1. β-trisilicon tetranitride (space group P63/m, No. 176), Si-site vacancy (V(Si)), charge -3, spin 1/2, about Cs symmetry, nucleus: N with 3 Si at 1.73 Å, 2.81 Å from the atom with the most spin: r²SCAN on HSE06 geometries (remark: in a test radical the isotropic part was over 25% off the all-electron value) isotropic hyperfine parameter A_iso of ¹⁴N 1.35 MHz, ¹⁴N anisotropic hyperfine constant b (A∥ = a + 2b) 0.93 MHz